First-principles data

crystal	system	theory	Cu-P bond length within the adsorbate [Å]	longest C-P bond length within the adsorbate [Å]	longest Cu-C bond length within the adsorbate [Å]	longest C-C bond length within the adsorbate [Å]
Cu(P(CH3)3)Cp adsorbed on Al-terminated θ-CuAl2(001) precovered with 6.6 CH3 per nm²	cell cross-section 1.83 nm^2	rev-vdW-DF2	2.11	1.84	2.23	1.43